PtPd9Zn2 [P4/mmm], Ni substituting for Pd (site 1 of 4), 1 in 36 by PBEsol (remark: doubtful) → spin polarisation near the Fermi level -4.12 %, total magnetic moment per cell 1.637 Bohr magnetons
Ti-Ta-Co compound Ti2Ta2Co [I4/mmm] by PBEsol → spin polarisation near the Fermi level -1.39 %, highest spin moment of any atom 0.406 Bohr magnetons
chromium gallium antimonide (CrGa2Sb2) [Ibam], (010) slab, 5.8 Å thick layer by TASK (remark: doubtful) → spin polarisation near the Fermi level 32.01 %
Zr-Ti-Zn compound Zr2TiZn3, (101)-oriented film, ~12 Å thick ({310} of the parent cubic lattice), outermost Zn replaced by Cu by r2SCAN → spin polarisation near the Fermi level -4.85 %, highest spin moment of any atom 1.255 Bohr magnetons